Computed values

An O atom (bonded to 2 In and 2 Ga; to 1 In and 2 Ga without the defect; 2.88 Å from the defect) at an O vacancy (charge 0; the missing O was bonded to 2 In and 1 Ga; nearest metals In at 1.0 Å, In at 2.2 Å, Ga at 2.9 Å, Ga at 3.4 Å and Zn at 3.7 Å) in amorphous InGaZnO₄ quenched at 270 K/ps was studied in HSE06 on r²SCAN geometries (remark: such values missed their lab check; a learned potential made the glass; the structure isn't a minimum in HSE06), where its ¹⁷O quadrupole coupling constant (C_Q) equals 2.13 MHz.
Within r2SCAN meta-GGA, an O atom (bonded to 1 In and 2 Ga; to 1 In and 3 Ga without the defect; 3.30 Å from the defect) at interstitial H (charge -1; as a hydroxyl; nearest metals Zn at 2.5 Å, Ga at 2.5 Å, Ga at 2.6 Å, Ga at 2.8 Å and Ga at 3.2 Å) in amorphous In-Ga-Zn-O (In:Ga:Zn = 2:3:1) (remark: such values missed their lab check; a learned potential made the glass; metals trap two of the electrons, and in HSE06 such forms are almost never as stable as charge +1) is found to have a ¹⁷O quadrupole coupling constant (C_Q) of 5.13 MHz and an asymmetry parameter of the nuclear quadrupole interaction of 0.20.
Within LAK on r²SCAN geometries, an O atom (bonded to 1 In, 1 Ga and 2 Zn; 3.21 Å from the defect) at interstitial H (charge -1; as a hydroxyl; nearest metals Zn at 2.5 Å, Zn at 2.6 Å, Ga at 2.9 Å, In at 3.4 Å and Ga at 3.5 Å) in amorphous In-Ga-Zn-O (In:Ga:Zn = 1:1:2) (remark: such values missed their lab check; a learned potential made the glass; metals trap two of the electrons, and in HSE06 such forms are almost never as stable as charge +1) is found to have a ¹⁷O quadrupole coupling constant (C_Q) of 2.76 MHz.
An O atom (bonded to 3 In; 3.34 Å from the defect) at an O vacancy holding one H (charge +1; as H on metal; the missing O was bonded to 3 In and 1 Ga; nearest metals In at 2.0 Å, In at 2.2 Å, In at 2.3 Å, Ga at 2.9 Å and In at 3.7 Å) in amorphous In-Ga oxide (In:Ga = 3:1) was studied in r2SCAN meta-GGA (remark: such values missed their lab check; a learned potential made the glass), where its ¹⁷O quadrupole coupling constant (C_Q) equals 5.82 MHz and its asymmetry parameter of the nuclear quadrupole interaction equals 0.33.
An O atom (bonded to 1 Ga and 2 Zn at 1.83 to 1.92 Å) in amorphous In-Ga-Zn-O (In:Ga:Zn = 1:3:6) (no defects, quench #4) was studied in LAK on r²SCAN geometries (remark: such values missed their lab check; a learned potential made the glass), where its ¹⁷O quadrupole coupling constant (C_Q) equals -4.15 MHz.
Within r²SCAN with semicore states, an O atom (bonded to 3 Ga at 1.85 to 2.05 Å) in amorphous In-Ga-Zn-O (In:Ga:Zn = 1:3:2) (no defects, quench #2) (remark: such values missed their lab check; a learned potential made the glass) is found to have a ¹⁷O quadrupole coupling constant (C_Q) of 3.71 MHz.
Within LAK on r²SCAN geometries, an O atom (bonded to 2 In, 1 Ga and 1 Zn; 3.06 Å from the defect) at an O vacancy holding one H (charge +1; as H on metal; the missing O was bonded to 3 In; nearest metals In at 2.1 Å, In at 2.3 Å, In at 2.6 Å, In at 2.9 Å and In at 3.3 Å) in amorphous In-Ga-Zn-O (In:Ga:Zn = 5:1:6) (remark: such values missed their lab check; a learned potential made the glass) is found to have a ¹⁷O quadrupole coupling constant (C_Q) of -1.28 MHz.
Within r2SCAN meta-GGA, an O atom (bonded to 2 Ga and 1 Zn at 1.85 to 1.94 Å) in amorphous In-Ga-Zn-O (In:Ga:Zn = 1:1:4) (no defects, quench #3) (remark: such values missed their lab check; a learned potential made the glass) is found to have a ¹⁷O quadrupole coupling constant (C_Q) of 5.49 MHz and an asymmetry parameter of the nuclear quadrupole interaction of 0.33.
Within HSE06 on r²SCAN geometries, an O atom (bonded to 1 In, 1 Ga and 2 Zn at 1.92 to 2.23 Å) in amorphous In-Ga-Zn oxide (In:Ga:Zn = 2:1:3) (defect-free, quenched sample 1) (remark: such values missed their lab check; a learned potential made the glass; the sign means little, as η is near 1) is found to have a ¹⁷O quadrupole coupling constant (C_Q) of 2.10 MHz.
An O atom (bonded to 2 In and 1 Ga at 1.90 to 2.10 Å) in amorphous In-Ga-Zn oxide (In:Ga:Zn = 2:2:1) (defect-free, quenched sample 5) was studied in LAK on r²SCAN geometries (remark: such values missed their lab check; a learned potential made the glass), where its ¹⁷O quadrupole coupling constant (C_Q) equals 4.51 MHz.
Within r²SCAN with semicore states, an O atom (bonded to 3 In at 2.04 to 2.08 Å) in amorphous In-Ga-Zn-O (In:Ga:Zn = 4:1:1) (no defects, quench #1) (remark: such values missed their lab check; a learned potential made the glass) is found to have a ¹⁷O quadrupole coupling constant (C_Q) of 4.93 MHz.
Within HSE06 on r²SCAN geometries, an O atom (bonded to 3 In; to 3 In and 1 Zn without the defect; 3.13 Å from the defect) at interstitial H (charge +1; as a hydroxyl; nearest metals Zn at 2.4 Å, Zn at 2.6 Å, Zn at 2.6 Å, In at 2.7 Å and Zn at 2.8 Å) in amorphous oxide of In and Zn in the atomic ratio 1:2 (remark: such values missed their lab check; a learned potential made the glass) is found to have a ¹⁷O quadrupole coupling constant (C_Q) of 3.94 MHz.
Within r²SCAN with semicore states, an O atom (bonded to 1 In, 1 Ga and 1 Zn at 1.81 to 2.05 Å) in amorphous In-Ga-Zn-O (In:Ga:Zn = 2:1:1) (no defects, quench #1) (remark: such values missed their lab check; a learned potential made the glass) is found to have a ¹⁷O quadrupole coupling constant (C_Q) of 5.43 MHz.
An O atom (bonded to 3 Ga at 1.83 to 1.95 Å) in amorphous Ga-Zn oxide (Ga:Zn = 5:1) (defect-free, quenched sample 2) was studied in LAK on r²SCAN geometries (remark: such values missed their lab check; a learned potential made the glass), where its ¹⁷O quadrupole coupling constant (C_Q) equals 4.13 MHz.
Within r2SCAN meta-GGA, an O atom (bonded to 2 In and 2 Zn; 3.59 Å from the defect) at an O vacancy holding two H (charge +2; as one H on metal and a hydroxyl; the missing O was bonded to 3 In and 1 Ga; nearest metals Ga at 1.8 Å, In at 2.3 Å, In at 2.5 Å, In at 2.5 Å and Ga at 3.6 Å) in amorphous In-Ga-Zn-O (In:Ga:Zn = 2:1:2) (remark: such values missed their lab check; a learned potential made the glass; the sign means little, as η is near 1) is found to have a ¹⁷O quadrupole coupling constant (C_Q) of 2.02 MHz and an asymmetry parameter of the nuclear quadrupole interaction of 0.94.
Within LAK on r²SCAN geometries, an O atom (bonded to 3 In and 1 Zn at 1.98 to 2.46 Å) in amorphous In-Ga-Zn-O (In:Ga:Zn = 3:1:1) (no defects, quench #3) (remark: such values missed their lab check; a learned potential made the glass) is found to have a ¹⁷O quadrupole coupling constant (C_Q) of 2.46 MHz.
Within HSE06 on r²SCAN geometries, an O atom (bonded to 2 In and 1 Ga; 3.37 Å from the defect) at an O vacancy holding one H (charge -1; as H on metal; the missing O was bonded to 2 In and 1 Ga; nearest metals In at 1.4 Å, In at 1.9 Å, Ga at 2.2 Å, In at 3.4 Å and In at 3.4 Å) in amorphous oxide of In and Ga in the atomic ratio 2:1 (remark: such values missed their lab check; a learned potential made the glass; metals trap two of the electrons, and in HSE06 such forms are almost never as stable as charge +1) is found to have a ¹⁷O quadrupole coupling constant (C_Q) of 5.90 MHz.
An O atom (bonded to 3 In and 1 Ga; 3.43 Å from the defect) at interstitial H (charge +1; as a hydroxyl; nearest metals Zn at 2.4 Å, Ga at 2.5 Å, In at 2.6 Å, In at 2.9 Å and Ga at 3.0 Å) in amorphous In-Ga-Zn-O (In:Ga:Zn = 3:2:1) was studied in r2SCAN meta-GGA (remark: such values missed their lab check; a learned potential made the glass), where its ¹⁷O quadrupole coupling constant (C_Q) equals -2.52 MHz and its asymmetry parameter of the nuclear quadrupole interaction equals 0.51.
An O atom (bonded to 4 In; 3.93 Å from the defect) at an O vacancy holding one H (charge -1; as H on metal; the missing O was bonded to 3 In and 1 Zn; nearest metals In at 1.7 Å, In at 2.3 Å, In at 2.5 Å, In at 2.5 Å and Zn at 3.5 Å) in amorphous oxide of In and Zn in the atomic ratio 1:1 was studied in HSE06 on r²SCAN geometries (remark: such values missed their lab check; a learned potential made the glass; it may ionize in a larger cell; metals trap two of the electrons, and in HSE06 such forms are almost never as stable as charge +1), where its ¹⁷O quadrupole coupling constant (C_Q) equals -1.50 MHz.
An O atom (bonded to 1 In and 3 Ga; 2.65 Å from the defect) at an O vacancy holding one H (charge +1; as H on metal; the missing O was bonded to 3 Ga; nearest metals Ga at 1.9 Å, Ga at 2.1 Å, Ga at 2.3 Å, In at 3.0 Å and Ga at 3.4 Å) in amorphous oxide of In and Ga in the atomic ratio 1:5 was studied in LAK on r²SCAN geometries (remark: such values missed their lab check; a learned potential made the glass; the sign means little, as η is near 1), where its ¹⁷O quadrupole coupling constant (C_Q) equals 0.96 MHz.
An O atom (bonded to 1 In and 2 Ga; 3.11 Å from the defect) at an O vacancy holding one H (charge +1; as H on metal; the missing O was bonded to 4 Ga; nearest metals Ga at 1.8 Å, Ga at 2.0 Å, Ga at 2.2 Å, Ga at 2.2 Å and Ga at 3.3 Å) in amorphous oxide of In and Ga in the atomic ratio 1:2 was studied in r2SCAN meta-GGA (remark: such values missed their lab check; a learned potential made the glass), where its ¹⁷O quadrupole coupling constant (C_Q) equals 5.48 MHz and its asymmetry parameter of the nuclear quadrupole interaction equals 0.20.
Within r2SCAN meta-GGA, an O atom (bonded to 1 In, 1 Ga and 2 Zn; 2.86 Å from the defect) at an O vacancy holding two H (charge 0; as two H on metals; the missing O was bonded to 3 In; nearest metals In at 2.0 Å, In at 2.2 Å, In at 2.3 Å, Ga at 3.0 Å and Zn at 3.1 Å) in amorphous In-Ga-Zn-O (In:Ga:Zn = 4:2:3) (remark: such values missed their lab check; a learned potential made the glass) is found to have a ¹⁷O quadrupole coupling constant (C_Q) of 2.38 MHz and an asymmetry parameter of the nuclear quadrupole interaction of 0.13.
An O atom (bonded to 1 Ga and 2 Zn at 1.79 to 1.93 Å) in amorphous oxide of Ga and Zn in the atomic ratio 1:2 (no defects, quench #2) was studied in r²SCAN with semicore states (remark: such values missed their lab check; a learned potential made the glass), where its ¹⁷O quadrupole coupling constant (C_Q) equals 4.67 MHz.
Within HSE06 on r²SCAN geometries, an O atom (bonded to 4 In at 2.18 to 2.31 Å) (the lower in coupling of 2 such) in amorphous In₂O₃ (no defects, quench #4) (remark: such values missed their lab check; a learned potential made the glass) is found to have a ¹⁷O quadrupole coupling constant (C_Q) of -1.83 MHz.
Within r2SCAN meta-GGA, an O atom (neighbours Zn at 1.96 Å (which has 4 O), Zn at 1.97 Å (4 O), Zn at 2.08 Å (4 O), Zn at 2.18 Å (3 O); 2.72 Å from the defect) at an O vacancy (charge 0; the missing O was bonded to 4 Zn; nearest metals Zn at 1.4 Å, Zn at 1.7 Å, Zn at 2.1 Å, Zn at 2.5 Å and Zn at 3.6 Å) in amorphous oxide of In and Zn in the atomic ratio 1:5 (remark: such values missed their lab check; a learned potential made the glass) is found to have a ¹⁷O quadrupole coupling constant (C_Q) of -1.74 MHz and an asymmetry parameter of the nuclear quadrupole interaction of 0.77.
Within HSE06 on r²SCAN geometries, an O atom (bonded to 3 In and 1 Zn; to 2 In and 1 Zn without the defect; 2.93 Å from the defect) at interstitial H (charge -1; as H on metal; nearest metals Ga at 1.6 Å, Zn at 2.1 Å, In at 3.1 Å, Zn at 3.2 Å and In at 3.3 Å) in amorphous In-Ga-Zn-O (In:Ga:Zn = 3:1:2) (remark: such values missed their lab check; a learned potential made the glass; usually not the lowest form at this charge; includes a lasting rearrangement of the glass) is found to have a ¹⁷O quadrupole coupling constant (C_Q) of -2.86 MHz.